Compound & Symmetry & Case & Method & Remark & Result \\
\hline
monoclinic Cu2SiS3 & Cc, monoclinic & (010) surface plane, top layer S, then CuSiS & DFT (r2SCAN) & - & surface relaxation Δz of the outer S atoms (relative to the slab center, outward positive) 0.23 Å \\
Tb5Tl3 & I4/mcm, tetragonal & (100) surface plane, top layer Tb, then Tl & DFT (r2SCAN) & - & surface energy per unit area 1.22 J/m2 \\
ferruccite (NaBF4) & - & (010) surface plane, top layer 2 F, then NaB & DFT (r2SCAN) & - & calculated band gap at the surface 8.81 eV \\
Ba2Zr7O16 & R-3, rhombohedral & Zr_{Ba} & r2SCAN with HSE06 band edges & further charges may be stable & (2+/1+) defect level above the top of the valence band 4.46 eV; (2+/1+) defect level below the bottom of the conduction band 0.96 eV \\
Ca3AsCl3 & Pm-3m, cubic & V_{As} & r2SCAN+rVV10 with HSE06 band edges & further charges may be stable & emission FWHM at 300 K for electron capture in charge state +2 0.38 eV \\
Ga4AsP3 & P-43m & interstitial P & hybrid DFT (HSE06) & - & (1+/0) defect level above the top of the valence band 0.82 eV; (1+/0) defect level below the bottom of the conduction band 1.12 eV; (0/1-) defect level above the top of the valence band 1.06 eV; (0/1-) defect level below the bottom of the conduction band 0.89 eV \\
BN & - & C migration by the vacancy mechanism, hexagonal, on N's site, paired with a vacancy of N, charge 0 & CCSD(T) embedded in RPA+ & this method missed its lab check & barrier to long-range migration in 3D 6.12 eV \\
AlN & P4_2/mnm, tetragonal & Mg_{Al} & r2SCAN with HSE06 band edges & further charges may be stable & zero-phonon line for electron capture in charge state 0 4.08 eV; lattice reorganization energy λ (e⁻ capture, initial q = 0) 0.72 eV; mean phonon energy ħω for electron capture at q = 0 76 meV; lower bound on the electron–phonon coupling strength (Huang–Rhys S) for electron capture at defect charge 0 9.5; classical CC-diagram barrier to nonradiative electron trapping by a defect of charge 0 3.92 eV; PL band maximum ħω_max for radiative capture of a CBM electron in charge state 0 3.36 eV \\
TbNi4Au & F-43m & (100) surface, ending in half a plane of Au over 2 Ni & DFT (r2SCAN) & 4f moments left out & sphere-integrated magnetic moment of the topmost nickel atoms 0.52 Bohr magnetons \\
GeAsSe & C2/m, monoclinic & P_{Se} & r2SCAN+rVV10 with HSE06 band edges & - & (0/1-) defect level above the top of the valence band 0.84 eV; (0/1-) defect level below the bottom of the conduction band 0.24 eV \\
Ni2P2O7 & C2/m & (110) surface, ending in 2 O over Ni & r2SCAN+U & - & sphere-integrated magnetic moment of the topmost nickel atoms 1.69 Bohr magnetons \\
Mo(S0.9395Te0.0605)2 & R3m, rhombohedral & random-alloy phase & r2SCAN+rVV10 & - & average nearest-neighbor distance d(Mo–S) 2.41 Å; average nearest-neighbor distance d(Mo–Te) 2.70 Å \\
Be4Te3Se & P-4m2 & (114) surface, ending in Be4Te3Se over Be4Te3Se, from the bulk band edges & DFT (r2SCAN) & - & E_vac − E_VBM 5.49 eV \\
ordered Hf0.5Zr0.5O2 & Pc, monoclinic & Y_{Hf}–Al_{Hf}, ordered alloy phase & DFT (r2SCAN) & the host may rearrange around Al_Hf–Y_Hf(0) & metastable (0/1-) defect level above the top of the valence band 0.65 eV \\
Hg2GeO4 & Fddd & (100) surface, ending in 2 O over Hg2Ge & DFT (r2SCAN) & - & surface energy per unit area 0.69 J/m2 \\
SrLa2RhO6 & P2_1/c, monoclinic & (001) surface plane, top layer O, then 2 La, from the bulk band edges & DFT (r2SCAN) & - & E_vac − E_VBM 2.94 eV \\